TaN(001)/m-HfO₂(001)/TaN(001) stack, Ta atom (bonded to 4 N at 2.13 to 2.33 Å and 1 Ta at 3.09 Å; 2.2 Å into the electrode from the electrode's outer plane) in a stack by PBEsol ΔSCF on r2SCAN geometries (remark: atoms' shifts narrowly missed their lab check; one small model of the interface; the stack has a lower, rebuilt form) => ΔEB(Ta 4f) relative to TaF₅ vapor (solid referred to the Fermi level, vapor to the vacuum level) -11.91 eV, Ta 4f CLS vs. mean BE inside the electrode -0.41 eV, tantalum 4f binding energy shift excluding final-state screening, measured from the average line inside the electrode -0.46 eV, final-state contribution to the Ta 4f core-level shift relative to the mean line inside the electrode 0.05 eV